WNbMo<sub>3</sub> in R3m, #160
functional: PBEsol
K<sub>0</sub>: 270 GPa

MgZnS<sub>2</sub> in Pmc2<sub>1</sub>, #26
functional: MS0
remark: doubtful: it includes the strain energy of another functional's geometry
E<sub>form</sub>: -1.21 eV per atom

Ca2Ni4B4ON in Cmmm
functional: HSE06
electronic DOS in a window of about ±0.4 eV centered on the Fermi energy: 0.256 states/eV per atom

bismuth sulfide bromide in P2<sub>1</sub>/m, #11
functional: vdW-DF-C09
lowest optical phonon frequency at Γ (imaginary shown as negative): 39.40 cm⁻¹

Pd<sub>2</sub>AuCu in P4/mmm, #123
functional: MACE-MPA-0 (machine-learned potential)
remark: without LO-TO splitting
highest phonon wavenumber at q = 0 (without LO–TO splitting): 197 cm⁻¹

HfGa<sub>2</sub>Al in I4/mmm, #139
functional: WC
E<sub>form</sub>: -0.38 eV per atom

RuAgZn<sub>2</sub> in P4/mmm, #123, using the RuCuZn<sub>2</sub> cell parameters
functional: MACE-MPA-0 (machine-learned potential)
lowest optical phonon frequency at Γ (imaginary shown as negative): 148.6 cm⁻¹

TlCl<sub>2</sub>Br in Cm, #8, at 1.5 gigapascals
functional: rVV10
volume per atom: 27.8 Å³ per atom